Q: What does N12 give for a (110)-oriented film of TiRh8 (~11 Å thick ({100} of the parent cubic lattice))?
A: The work function is 4.6 eV.

Task: estimate the r²SCAN result for tetragonal La2AsSe(001) surface (I4_1/amd, #141) (thickness t = 9.1 Å).
Answer: work function 2.7 eV

Q: What does PBEsol give for tetragonal CeOBiS2(100) surface (P4/nmm, #129) (thickness t = 8.1 Å)?
A: The work function is 3.8 eV.

Task: estimate the SOGGA result for trigonal SnHgS2(11-20) surface (P-3m1, #164) (thickness t = 10.9 Å).
Answer: work function 4.6 eV

Q: What does BEEF-vdW give for a (110)-oriented film of Zr4FeAg (thickness ~9 Å, Ti replacing the outermost Zr atoms)?
A: The work function is 3.5 eV.

Q: What does r²SCAN give for tetragonal VPd2Au2(110) surface (I4/mmm, #139) (thickness t = 3.9 Å)?
A: The work function is 5.0 eV.

Q: What does r2SCAN+SOC give for orthorhombic ZrAgAl(001) surface (Cmcm, #63) (thickness t = 10.8 Å)?
A: The work function is 3.9 eV.

Task: estimate the r²SCAN result for monoclinic Mg3Rh2Zn4(100) surface (C2/m, #12) (thickness t = 16.6 Å).
Answer: work function 3.8 eV